Computed values

## Mn2FePdNi8 in Amm2
hybrid DFT (HSE06) results
density of states within about 0.4 eV of the Fermi level: 0.227 states/eV per atom
spin polarisation near the Fermi level: -0.89 %
largest spin moment on one atom: 3.996 μB

## TaNbVC₂ in R3m, B_C (next to 3 Ta and 3 V), substituted fraction x = 1/14
vdW-DF3-opt2 results
density of states within about 0.4 eV of the Fermi level: 0.431 states/eV per atom

## SrLaSi₃ in Cmcm, neutral La_Sr, 30 atoms/cell
BLYP results
density of states within about 0.4 eV of the Fermi level: 0.576 states/eV per atom

## Fe₃Co₅ in P3m1, Au_Co (site 1 of 5), doped with 20% gold
hybrid DFT (HSE06) results
density of states within about 0.4 eV of the Fermi level: 0.303 states/eV per atom
spin polarisation near the Fermi level: -30.13 %
largest spin moment on one atom: 3.344 μB